Calculated properties

HSE06 gives Re at the Al position (ReAl) in 2H-aluminium nitride a nearest-neighbour Re–N distance, charge state +4 of 1.81 angstrom, a Re off-site displacement, q = +4 of 0.03 angstrom, a nearest-neighbour Re–N distance, charge state +3 of 1.85 angstrom, a Re off-site displacement, q = +3 of 0.08 angstrom, a nearest-neighbour Re–N distance, charge state +2 of 1.91 angstrom and a Re off-site displacement, q = +2 of 0.12 angstrom.